Compound	Space group	System	Functional	Theoretical gap between filled and empty levels [eV]
BiSb₃Se₃Te₃	Cm	-	PBE+D3(BJ)	0.165
Hg₆SSe₂Te₃	P3m1	neutral selenium-site vacancy (site 2 of 2), supercell size: 36 atoms	PBE0	0.000